Crystal	System	Functional	H-O distance at the transition state (a bond that the reaction forms) [Å]	Pd-H distance at the transition state (a bond that the reaction forms) [Å]	H-H distance at the transition state (a bond that the reaction breaks) [Å]	Pd-O distance at the transition state (a bond that the reaction breaks, shorter of two) [Å]	Pd-O distance at the transition state (a bond that the reaction breaks, longer of two) [Å]
α-cristobalite SiO₂(101) with a single-silanol surface concentration of 4.9 × 10¹⁴ cm⁻²	reaction O-Pd(acac)* + H2 → O-PdH* + Hacac (co-reactant's ligand exchange; following O-H* + Pd(acac)2 → O-Pd(acac)* + Hacac; the grafted Pd is bonded to one O and one OH of the surface), computational cell spanning 1.63 nm^2	r²SCAN+rVV10	2.23	1.94	0.78	1.94	2.45